chalcopyrite copper gallium ditelluride, +1.5% uniaxial strain along [001] / MVS / calculated electronic band gap: 1.63 eV [experimental value: CuGaTe2 (I-42d): band gap = 1.24 eV (300 K, p-type)]
Li2CdSiSe3Te in Cm / DFT-HSE06 / calculated electronic band gap: 2.33 eV